Formula	Theory	Remark	E − E(P63mc, form 1) [meV/atom]
rocksalt silicon carbide	LDA	doubtful: it includes the strain energy of another functional's geometry	693.6